Calculated properties

thermal ALD of Ru on Ru(10-15) from Ru(chd)(CO)3, then H2, doses: 10 Pa for 2 s then 100 Pa for 10 s, with 5 s purges, chd: 1,3-cyclohexadiene by a mean-field microkinetic model on rev-vdW-DF2 (worse than guessing on published processes) (remark: this model missed its lab check; every site acts as a step edge in the model; the precursor already loosens a ligand as it lands; the model has no sink for the precursor's carbon, so any that stays limits growth; by-products leave only because the model's crowding weakens their binding; unlimited, CVD-like growth from an endless supply of gas, with solid C favoured) -> net Ru GPC at 300 °C 2300 atoms/nm², net Ru GPC at 400 °C 1700 atoms/nm²